First-principles data

Formula & Symmetry & Case & Theory & Result \\
\hline
ordered Hf$_{0.5}$Zr$_{0.5}$S$_2$ & - & freestanding sheet, uniaxial strain ε$_{xx}$ = +3.6%, x ∥ shortest lattice vector & CHGNet 0.3.0 (machine-learned potential) & strain energy per atom 5.913 meV atom⁻¹; uniaxial membrane stress (negative in compression) 1.398 N/m \\
RbO3Br & R3m & on the lattice of CsO3Br & PBE & hole eff. mass (directional harmonic avg.) 5.096 m₀ \\